Computed values

At the the Boltzmann equation for a metal (r2SCAN, scaled by Ziman's formula, with PBEsol's spin-orbit correction) level, Hf4B4BiS in P-6m2 (spin-orbit: if heavy) shows a phonon-limited resistivity at 77 K by Ziman's formula in r2SCAN, with any correction for spin-orbit coupling of 3.75 μΩ cm.
According to r²SCAN, InNbO3 in Fd-3m has a volume of 15 Å³ per atom.
According to r²SCAN, TaW3B4 in Imm2 has a density of 15.27 g/cm³, an energy above competing phases of 1 meV/atom, a cohesive energy of 7.59 eV/atom and a states at Fermi level of 0.30 per eV per atom.
At the HSE06 level, InAsSe3 in Pnma (carriers: electrons) shows a least vertical distance from the electrons' band to the next, near its edge, in HSE06, up to 5 eV of 0.00 eV and a limited density-of-states mass of the electrons in HSE06 of 0.57 mₑ.